Simulation summary

crystal	system	theory	remark	initial-state contribution to the O 1s binding energy shift from the average over O atoms in the defect-free film [eV]	initial-state O 1s core-level shift (CLS) from the same atom's binding energy in the pristine structure [eV]
amorphous InGaZnO4	O atom (bonded to 2 In and 1 Ga; 2.99 Å from the defect) at interstitial H (charge -1; as a hydroxyl; nearest metals Ga at 2.2 Å, Ga at 2.5 Å, Ga at 2.7 Å, Zn at 2.8 Å and In at 3.0 Å)	DFT (r2SCAN)	not checked against measurements; a learned potential made the glass; metals trap two of the electrons, and in HSE06 such forms are almost never as stable as charge +1; includes a lasting rearrangement of the glass; without the cell's charged background, about 0.2 eV higher per unit of positive charge; with the core hole its sign may differ	-0.44	0.05